DFT results

According to r²SCAN+rVV10, the P21/c monoclinic phase of Hf0.5Zr0.5O2 with Cd dopants at 9.38% of cation sites and charge-neutralizing O vacancies at 4.69% of sites (zero pressure, one Zr15Hf14Cd3O61 SQS) has a mean Born effective charge on Cd atoms of 2.48 e, a mean Born effective charge on Hf atoms of 5.10 e, a mean Born effective charge on Zr atoms of 5.20 e and a mean Born effective charge on O atoms of -2.57 e. At the r²SCAN+rVV10 level, tetragonal (P42/nmc) ZrO2 with Cd on 6.25% of the cation sites and compensating vacancies on 3.12% of the O sites (stress-free, one quasi-random Zr30Cd2O62 cell) shows a mean Born effective charge on Cd atoms of 2.58 e, a mean Born effective charge on Zr atoms of 5.41 e and a mean Born effective charge on O atoms of -2.70 e.